Calculated properties

* zinc-blende SiGe (F-43m), P on Ge's site next to P on Si's site, an ordered alloy, charge +1, spin 1/2, about C3v symmetry, nucleus: Ge with 1 P at 2.38 Å and 3 Si at 2.39 to 2.41 Å, 2.38 Å from the atom with the most spin, mean of 3 alike: DFT-HSE06 (remark: the isotropic part lacks core polarization) ⁷³Ge isotropic HF parameter a 1.25 MHz, ⁷³Ge axial hyperfine parameter b (defined by A∥ = a + 2b) -0.78 MHz
* rutile GeO2 (P42/mnm), Zn on Ge's site, charge -1, spin 1/2, about D2h symmetry, nucleus: Ge with 6 O at 1.87 to 1.91 Å, 5.32 Å from the atom with the most spin, mean of 4 alike: PBEsol on HSE06 geometries (remark: not a gapped ground state in this method; the isotropic part lacks core polarization) ⁷³Ge isotropic HF parameter a 0.79 MHz, ⁷³Ge axial hyperfine parameter b (defined by A∥ = a + 2b) -0.02 MHz
* diamond-cubic Ge (Fd-3m), Ag on Ge's site, at the measured lattice, charge -2, spin 1/2, about Cs symmetry, nucleus: Ge with 3 Ge at 2.43 to 2.45 Å and 1 Ag at 2.48 Å, with the most spin: r2SCAN on HSE06 geometries (remark: probably depends on the cell's size; sensitive to the k-mesh; the isotropic part lacks core polarization) ⁷³Ge isotropic HF parameter a -77.7 MHz, ⁷³Ge axial hyperfine parameter b (defined by A∥ = a + 2b) -11.4 MHz
* wurtzite AlN (P63mc), Ge on Al's site next to O on N's site, charge +1, spin 1/2, about Cs symmetry, nucleus: Ge with 3 N at 1.89 to 1.90 Å, part of the defect and with the most spin: PBEsol on HSE06 geometries (remark: this charge is never the stable one; the isotropic part lacks core polarization) ⁷³Ge isotropic HF parameter a -523 MHz, ⁷³Ge axial hyperfine parameter b (defined by A∥ = a + 2b) -18.6 MHz
* monoclinic ZrO2 (P21/c), Ge on Zr's site next to Y on Zr's site, charge 0, spin 1/2, about C1 symmetry, nucleus: Ge with 6 O at 1.86 to 2.02 Å, part of the defect, 2.87 Å from the atom with the most spin: PBEsol on HSE06 geometries (remark: a lower, rearranged state exists; the isotropic part lacks core polarization) ⁷³Ge isotropic HF parameter a 5.13 MHz, ⁷³Ge axial hyperfine parameter b (defined by A∥ = a + 2b) 0.14 MHz